## AlFe2B2 MAB phase
HSE06 results
remark: without LO-TO splitting
highest phonon wavenumber at q = 0 (without LO–TO splitting): 884 1/cm

## Pt2B (P63/mmc), +2.25% biaxial strain in the (0001) plane, other dimensions held
r2SCAN results
remark: without LO-TO splitting
highest phonon wavenumber at q = 0 (without LO–TO splitting): 452 1/cm

## Al4CuIr2 (R-3m)
PET-OMAD-S (machine-learned potential) results
remark: without LO-TO splitting
highest phonon wavenumber at q = 0 (without LO–TO splitting): 359 1/cm

## L21 Pd2MnGe
HSE06 results
remark: without LO-TO splitting
highest phonon wavenumber at q = 0 (without LO–TO splitting): 205 1/cm